Computed values

Q: What does r2SCAN give for InAg6Sb [#123]?
A: The states at the Fermi level is 0.25 per eV per atom.

Q: What does r2SCAN give for ZrHfSi [#189]?
A: The colour CIELAB (L*) is 81, the colour CIELAB (a*) is -5, the colour CIELAB (b*) is 19 and the colour CIELAB (C*) is 20.

Task: estimate the r²SCAN+rVV10 result for FeSb2Se4 [#12].
Answer: mean Bader basin volume (Fe) 12.3 Å³, mean Bader basin volume (Sb) 23.7 Å³ and mean Bader basin volume (Se) 29.4 Å³

Task: estimate the r2SCAN result for La3Y2NpN6 [C2/m].
Answer: net magnetic moment 0.0 μB/atom

Q: What does r2SCAN give for AgAuZn3 [Pnma]?
A: The resistivity times mean free path along worst axis is 12.7 ×10⁻¹⁶ Ω m².

Q: What does r2SCAN give for Co2Mn [#139]?
A: The permittivity at 633 nm (ε1) is -2.5 and the permittivity at 633 nm (ε2) is 21.

Task: estimate the r²SCAN+rVV10 result for CuMg2GeSe4 [I-42m].
Answer: band centre from the Fermi level (filled shells, Se 4p) -3.74 eV

Task: estimate the r2SCAN result for TiIn2ZnO6 [#146].
Answer: electron density of states mass 0.41 m_e, effective density of conduction states at 300 K 6.6e+18 per cm³, distance to the next conduction band 0.60 eV, hole mass 1.9 m_e, hole density of states mass 3.3 m_e and effective density of valence states at 300 K 1.5e+20 per cm³

Task: estimate the r²SCAN with spin–orbit coupling result for Ga6Co6Ca [#71].
Answer: magnetic anisotropy constant 1.21 MJ/m³, magnetic anisotropy energy 0.23 meV per magnetic atom, magnetic anisotropy field 4.9 T, magnetic hardness parameter 2.00, bound on the energy product 76 kJ/m³ and spin magnetisation 0.62 T

Q: What does r²SCAN+rVV10 give for La6P3SeS2 [#12]?
A: The interband ε2 (3 eV) is 5.1 and the interband ε2 (5 eV) is 7.2.

Q: What does HSE06 give for ordered ZnTe0.8Se0.2 [#156]?
A: The calculated band gap is 1.5 eV.

Q: What does r2SCAN give for Rh2NiCaC [#123]?
A: The plasma frequency is 2.76 eV, the rms Fermi velocity is 5.61 ×10⁵ m/s, the resistivity times mean free path is 40.3 ×10⁻¹⁶ Ω m², the lowest plasma frequency is 2.25 eV, the highest plasma frequency is 2.99 eV and the resistivity times mean free path along best axis is 34.5 ×10⁻¹⁶ Ω m².